Computed values

PbTi<sub>2</sub>O<sub>6</sub> in #162 by HSE06 hybrid DFT => computed band gap 2.54 eV
CuZn2GaS4 in I-4 by HSE06 hybrid DFT => computed band gap 2.46 eV